First-principles data

1. cubic perovskite strontium metasilicate, Au$_\text{Si}$ defect, 1 out of 8: PBEsol+SOC net spin magnetisation per cell 0.974 Bohr magnetons, maximum local spin moment 0.461 Bohr magnetons, largest single-atom μ$_{orb}$ (magnitude) 0.158 Bohr magnetons
2. orthorhombic PtSi in Pnma, Mo substituting for Pt, 1 in 16: DFT-r2SCAN substitution energy 0.69 eV
3. LaIrIn4 in Pmma, (001) surface, 14.9 Å film: DFT-PBEsol density of electronic states g(E) within roughly 0.2 eV on either side of the Fermi level 0.432 states/eV per atom
4. CdHg$_{3}$STe$_{3}$ in Amm2, Zn$_\text{Cd}$ defect, 1 out of 4: DFT-r2SCAN length of lattice vector a 4.494 Å, cell length b 9.045 Å, lattice parameter c 12.76 Å, mean dopant-site bond length (CN = 4) 2.583 Å, relative change in mean atomic volume -1.354 %
5. Fe in P6/mmm, (10-10) surface, 7.8 Å film: DFT-PBEsol (remark: doubtful) net spin moment 0.83 μ_B/atom
6. strontium molybdenum selenide (SrMo$_{6}$Se$_{8}$) in R-3, P$_\text{Se}$ defect (3-fold site), 1 out of 16: DFT-r2SCAN density of electronic states g(E) within roughly 0.4 eV on either side of the Fermi level 0.393 states/eV per atom
7. nickel platinum fluoride (Ni$_{2}$PtF$_{8}$) in C2/m: GAM (remark: not the ground state) maximum local spin moment 1.659 Bohr magnetons
8. intermetallic Mg$_{5}$Rh$_{6}$Sn in C2/m, C$_\text{i}^{×}$ defect, supercell size: 36 atoms: DFT-r2SCAN maximum host-atom displacement 0.490 Å